Calculated properties

[LDA] antifluorite sodium selenide(110), 9.7 Å film: E_vac − E_CBM = 2.9 eV
[SevenNet-0 (machine-learned potential)] L10 FeNi(110), 5.2 Å film: surface formation energy = 2.1 J/m2
[PBE+D3(BJ)] monoclinic BiSb3SeTe5 [#8], neutral Sb_i defect, 30-atom cell: largest displacement of a host atom = 0.868 Å
[PBEsol] orthorhombic MnFe2Co2 [#44] (remark: doubtful): lattice parameter along the a axis = 2.430 Å, unit-cell edge length b = 3.452 Å, lattice constant c = 12.20 Å, ρ_calc = 9.230 g/cm^3, avg. NN distance r_NN = 2.423 Å, closest atom–atom distance = 2.414 Å
[r2SCAN] TaNbC2 [P-6m2], (11-20) surface, 4.5 Å film: vacuum work function = 3.9 eV
[HSE06@PBE] layered alpha-lithium aluminum oxide(11-20), 7.0 Å film: E_vac − E_VBM = 6.9 eV
[LDA] orthorhombic HfSiO4 (hafnium orthosilicate) [#65], (010) surface plane, 6.5 Å film (remark: doubtful: it includes the strain energy of another functional's geometry): surface formation energy = 1.4 J/m2
[PBE] cubic ZrCd2 [#227], Ag_Cd defect, 1 in 16: substitution energy E_sub = 0.2 eV
[RPBE] trigonal HgZnSSe [#156], neutral Zn_Hg defect (site 4 of 4), 48-atom cell, from the pure elements (remark: doubtful: it includes the strain energy of another functional's geometry): ΔE_f = -1.2 eV
[MACE-MPA-0 (machine-learned potential)] SiP (silicon phosphide), neutral V_P defect (site 2 of 3) in a sheet, 36-atom cell, Si-rich: ΔE_f = 1.1 eV
[PBEsol] monoclinic Nb2TiVO8 [#8]: N(E) within ~0.4 eV of E_F = 0.412 states/eV per atom, spin polarisation in the vicinity of the Fermi level = 52.50 %, largest on-site spin moment = 1.740 μ_B
[LDA] trigonal Ga3PAsSb(11-20) [#156], 4.0 Å film: calculated smallest direct gap = 1.574 eV
[r²SCAN+D3(BJ)] monoclinic YCl3 (yttrium(III) chloride) [#12], sheet, 2 layers: E_vac − E_CBM = 3.3 eV
[PBEsol] cubic SiGe7 [#215]: speed of sound (shear waves, polycrystal) = 3.199 km s⁻¹, elastic Debye temperature θ_D = 372.7 K
[PBEsol] rock-salt holmium mononitride (remark: not the ground state): N(E) within ~0.4 eV of E_F = 1.737 states/eV per atom, spin polarisation in the vicinity of the Fermi level = -96.42 %, largest on-site spin moment = 3.861 μ_B [observed: ordered moment 8.9 μB (rock salt, for Ho)]
[PBEsol+U] cubic BaSrTiSnO6 [#216]: volume per atom = 13 A^3/atom
[PBEsol] hexagonal HfTi2(11-20) [#187], 11.6 Å film: surface formation energy = 2.1 J/m2
[r²SCAN+D3(BJ)] cubic KNaSe [#216], As_Se defect, 1 in 8: substitution energy E_sub = 3.2 eV
[r²SCAN+rVV10] trigonal Mo2SSe3 [#156], neutral V_S defect, 24-atom cell, from the pure elements (remark: doubtful: it includes the strain energy of another functional's geometry): ΔE_f = 3.5 eV
[PBEsol] InGa2P3 [P63mc], neutral P vacancy (next to 1 Ga and 3 In), 36-atom cell (remark: doubtful: the moment doesn't fit the electron count, so bands are partly filled on this k-mesh): total spin magnetic moment of the cell = 0.876 μ_B, largest on-site spin moment = 0.083 μ_B
[PBEsol] hexagonal TiMoN2(11-20) [#187], 5.7 Å film: avg. NN distance r_NN = 2.032 Å, separation of the film's two opposite outermost atomic planes = 4.163 Å, closest atom–atom distance = 1.970 Å
[PW91] TiS [P-6m2]: mean Fermi velocity ⟨v_F⟩ = 2.275 10⁵ m/s
[PET-OMAD-S (machine-learned potential)] Hf3TiN4 [R-3m], C substituting for N (next to 6 Hf), 1 in 16: substitution energy E_sub = 1.5 eV
[PBEsol] orthorhombic CdHgZnTe3(100) [#44], 4.5 Å film: surface formation energy = 0.2 J/m2
[PBE] tetragonal Hf2ZrTiO8 [#121], neutral V_Hf defect, 24-atom cell: total spin magnetic moment of the cell = 1.999 μ_B, largest on-site spin moment = 0.531 μ_B
[HSE06@PBE] monoclinic BiSb3Se2Te4 [#6]: calculated energy band gap = 0.4 eV
[PBE] rhombohedral Hf3TiC4(11-20) [#166], 4.8 Å film: vacuum work function = 3.6 eV
[PBE+D3(BJ)] monoclinic Hf2Te3S3 [#6], sheet, 2 layers (remark: doubtful): vacuum work function = 4.7 eV
[HSEsol] beta-germanium(IV) nitride, neutral V_Ge defect, 28-atom cell: calculated largest eigenvalue gap in the neighborhood of the Fermi level = 1.218 eV, calculated electronic gap between occupied and empty levels = 0.000 eV, total spin magnetic moment of the cell = 4 μ_B, largest on-site spin moment = 0.802 μ_B
[r2SCAN] monoclinic Ir3Te5Se [#8]: average distance from Te to its 3 nearest neighbors = 2.658 Å, average distance from Se to its 3 nearest neighbors = 2.554 Å
[PET-OMat-S (machine-learned potential)] orthorhombic Ba2AlSb [#38] (remark: without LO-TO splitting): maximum zone-center phonon frequency (no LO-TO splitting) = 211 cm-1
[PBEsol] tetragonal In3P2As [#119], neutral P_As defect, 30-atom cell: mean outward NN displacement Δr around the defect = -0.063 Å, largest displacement of a host atom = 0.064 Å